crystal & symmetry & system & functional & remark & directional harmonic mean hole mass ⟨1/mh*⟩⁻¹ [mₑ] \\
\hline
monoclinic AlGaTeSSe & Pc, No. 7 & m/n superlattice, m = 2, n = 2 & r²SCAN & - & 0.578 \\
CeSnO4 & P4/nmm & 2 + 2 superlattice & r²SCAN & - & 1.350 \\
BaLiCuO2 & Imma & 1 + 1 superlattice & GGA-PBEsol & - & 0.875 \\
ScAgCdP2 & P3m1 & - & GGA-PBEsol & doubtful: the gap is so narrow that the bands may be inverted & 0.150 \\
rhombohedral NbSeSH & R3m, No. 160 & m/n superlattice, m = 1, n = 1 & LDA & - & 1.063 \\
monoclinic La4Se3S3 & Pm, No. 6 & m/n superlattice, m = 1, n = 1 & LDA & - & 0.757 \\
monoclinic Zn2Cd2S2SeTe & C2, No. 5 & m/n superlattice, m = 1, n = 1 & revTPSS & - & 0.276 \\
monoclinic HZO & P2_1, No. 4 & m/n superlattice, m = 2, n = 2 & GGA-PBEsol & doubtful & 3.080 \\
cubic LiLuPdGe & F-43m, No. 216 & - & TPSS & - & 0.206 \\
monoclinic CsKAu2Cl8 & C2, No. 5 & m/n superlattice, m = 1, n = 1 & r²SCAN & doubtful & 3.439 \\
tetragonal SrLi2O2 & I4_1/amd, No. 141 & - & r²SCAN & - & 1.697 \\
SrMgO4 & C2 & - & GGA-PBEsol & - & 1.776 \\